DFT results

transition-state theory on ωB97M-V//r2SCAN+rVV10 predicts that the reaction C3H9Si* + NH3 → C3H11NSi + H* at a full inhibitor layer of (dimethylamino)trimethylsilane (bound by SiMe3(NMe2) + H* → SiC3H9* + C2H7N; 2.8 per nm²) on amorphous SiO2 with 4.1 OH per nm² (1.45 nm² cell, gas at 10 Pa) (remark: r2SCAN+rVV10 missed its lab check on layers' densities and losses; one patch of a glass that a learned potential made; the slab has a lower form) has an Arrhenius activation energy referenced to the adsorbed state at 250 °C of 1.31 eV, a decadic logarithm of the rate coefficient in s⁻¹ for reaction out of the adsorbed state at 250 °C of -2.1, a log10(k_rev/s⁻¹) at 250 °C of 4.8, an Arrhenius activation energy for desorption of the gaseous product at 250 °C of 0.69 eV, a log10 k_des (k_des in s⁻¹) for the gaseous product at 250 °C of 11.6 and a base-10 logarithm of the reactive sticking coefficient, 250 °C of -14.6.

transition-state theory on r2SCAN+rVV10 gives the reaction Hf(NMe2)4 → C8H23HfN4* + H* (by C-H scission; Hf(NMe2)4 = tetrakis(dimethylamido)hafnium) at a full inhibitor layer of butanethiol (bound by BuSH → C4H9* + S* + ½ H2; 2.7 per nm²) on clean W(110) (10 Pa gas pressure, 1.48 nm² cell) (remark: not checked against measurements; with estimated vibrations) an Arrhenius activation energy referenced to the adsorbed state at 250 °C of 0.62 eV, a log10 of the pre-exponential factor for the reaction from the adsorbed state in s⁻¹ at 250 °C of 8.5, a decadic logarithm of the rate coefficient in s⁻¹ for reaction out of the adsorbed state at 250 °C of 2.6, a log10(k_rev/s⁻¹) at 250 °C of 9.5 and a base-10 logarithm of the reactive sticking coefficient, 250 °C of -8.9.

transition-state theory on r2SCAN+rVV10 gives the reaction O-H* + Hf(NMe2)4 → O-Hf(NMe2)3* + HNMe2 (Hf(NMe2)4 = tetrakis(dimethylamido)hafnium) at a full inhibitor layer of ethanol (bound by EtOH + OH* → C2H5O* + H2O; 5.9 per nm²), less one molecule per cell, on amorphous HfO2 surface with an OH density of 6.7 nm⁻² (10 Pa gas pressure, 1.19 nm² cell) (remark: not checked against measurements; an unconfirmed saddle; one patch of a glass that a learned potential made; with estimated vibrations) an Arrhenius activation energy referenced to the adsorbed state at 250 °C of 0.89 eV, a log10 of the pre-exponential factor for the reaction from the adsorbed state in s⁻¹ at 250 °C of 9.9, a decadic logarithm of the rate coefficient in s⁻¹ for reaction out of the adsorbed state at 250 °C of 1.3, a log10(k_rev/s⁻¹) at 250 °C of 12.2 and a base-10 logarithm of the reactive sticking coefficient, 250 °C of -10.8.

transition-state theory on rev-vdW-DF2//r2SCAN+rVV10 gives the reaction Hf(OiPr)4 → C12H27HfO4* + H* (by C-H scission; Hf(OiPr)4 = tetraisopropoxohafnium) on bare Mo(110) (1.54 nm² cell, gas at 10 Pa) (remark: this method missed its lab check on sticking probabilities; with estimated vibrations) an Arrhenius activation energy referenced to the adsorbed state at 250 °C of 0.45 eV, a decadic logarithm of the rate coefficient in s⁻¹ for reaction out of the adsorbed state at 250 °C of 8.3, a log10(k_rev/s⁻¹) at 250 °C of 1.2 and a base-10 logarithm of the reactive sticking coefficient, 250 °C of 0.0.